Computed values

| Crystal | Symmetry | Functional | Remark | Formation energy per atom [eV per atom] |
|---|---|---|---|---|
| BaIr2Ga5 | Immm | MACE-MPA-0 (machine-learned potential) | - | -0.5 |
| HfPd6Sn | P4/mmm | HSE06 | doubtful: it includes the strain energy of another functional's geometry | -0.9 |
| Al<sub>9</sub>Cu<sub>2</sub> | No. 14 | SevenNet-0 (machine-learned potential) | - | -0.1 |
| Ag2InSbSe4 | Cccm | HSE06 | doubtful: it includes the strain energy of another functional's geometry | -0.3 |